An O atom (bonded to 1 In and 2 Zn; 3.81 Å from the defect) at interstitial H (charge -1; as H on metal; nearest metals Zn at 1.7 Å, In at 2.0 Å, Zn at 2.8 Å, In at 3.3 Å and Zn at 3.4 Å) in amorphous In-Ga-Zn oxide (In:Ga:Zn = 1:1:4) was studied in LAK on r2SCAN geometries (remark: such values missed their lab check; a learned potential made the glass; usually not the lowest form at this charge), where its ¹⁷O quadrupolar coupling constant C_Q equals 4.83 MHz.